Calculated properties

According to PBEsol, barium titanium oxide (BaTiO₃) (space group Amm2) (biaxially strained by -2.4% in the (001) plane) has a longest O–X distance (X = first-shell neighbor) of 1.942 Å and a (001) out-of-plane strain of 1.421 %.

At the r2SCAN level, γ-lithium orthovanadate (uniaxial [001] strain of +3%) shows a longest O–X distance (X = first-shell neighbor) of 1.953 Å and an average lateral strain of -0.733 %.